First-principles data

## CsMnBr2Cl (space group P4/mmm)
r2SCAN+U+rVV10 results
electron effective mass m$_n$* (density of states): 0.32 m_e
effective conduction band density of states (300 K): 4.5e+18 per cm³
energy difference from the first conduction band to the next with the same spin: 0.57 eV
effective mass of holes: 1.3 m_e
hole density-of-states effective mass: 6.4 m_e
N$_v$ at room temperature: 4.1e+20 per cm³

## monoclinic K$_3$YF$_7$ (potassium yttrium fluoride) (space group Cm)
r²SCAN results
magnetic moment per atom: 0.09 μ_B/atom

## AgSnGe2Te4 (space group P2/m)
r2SCAN+rVV10 results
mean atomic volume: 26.7 Å^3/atom

## orthorhombic La-In-Sn compound La$_2$In$_3$Sn (space group Pmm2)
r²SCAN results
maximum ρλ over the transport axes: 33.4 ×10⁻¹⁶ Ω m²